Calculations on dihafnium nitride in I41/amd with PBEsol yield an E − E(P-3m1) of 7.45 meV atom⁻¹.
Calculations on ScAgTe2 in P-4m2 with r2SCAN (remark: doubtful: it includes the strain energy of another functional's geometry) yield an E − E(P-3m1) of 58.98 meV atom⁻¹.
Calculations on GeP in P-6m2 with LDA (remark: doubtful: it includes the strain energy of another functional's geometry) yield an E − E(P-3m1) of 250.5 meV atom⁻¹.
Calculations on La2O3 in R-3 with PET-OMAD-S (machine-learned potential) yield an E − E(P-3m1) of 32.17 meV atom⁻¹.
Calculations on MgZn2O3 in Imm2 with mBEEF yield an E − E(P-3m1) of -75.81 meV atom⁻¹.
Calculations on Hf2N2Se in Immm with LDA (remark: doubtful: it includes the strain energy of another functional's geometry) yield an E − E(P-3m1) of 64.78 meV atom⁻¹.
With HSE06, we obtain for CsK2Br3 in Immm (remark: doubtful: it includes the strain energy of another functional's geometry) an E − E(P-3m1) of 7.24 meV atom⁻¹.
With LDA, we obtain for SrAg2Se2 in I4/mmm (remark: doubtful: it includes the strain energy of another functional's geometry) an E − E(P-3m1) of 44.65 meV atom⁻¹.